First-principles data

The etch step (*O)3Si(OH) + HCl(g) → (*O)3SiCl + H2O(g) (HCl replacing OH) on amorphous SiO2 with 1.4 free OH per nm² (at the Si that starts bonded to O at 1.62, O at 1.63, O at 1.65 and O at 1.66 Å, whose 1.62 Å bond breaks, 1.45 nm² cell) was studied in r2SCAN+rVV10 (remark: this method missed its lab check on barriers; one patch of a glass that a learned potential made; one site of one small amorphous model; the surface is metastable, as it has a lower form), where its activation barrier (from the adsorbed state) equals 1.07 eV, its transition-state energy (relative to the separated reactants) equals 0.69 eV and its reverse barrier (from the adsorbed products) equals 0.77 eV.

Within HSE06-D3(BJ)//r2SCAN+rVV10, the reaction SiH4(g) → SiH3* + H* (dissociative adsorption) at two neighbouring rebonded atoms at a step's foot (bare Si and bare Si) on 2×1-reconstructed Si(001) with rebonded SB steps, otherwise H-terminated (4.73 nm² surface cell) (remark: r2SCAN+rVV10 missed its lab check on barriers) is found to have an activation barrier (from the adsorbed state) of 0.08 eV, a transition-state energy (relative to the separated reactants) of -0.23 eV, a reverse barrier of 2.39 eV and an overall barrier (largest rise from any state to a later one) of 0.08 eV.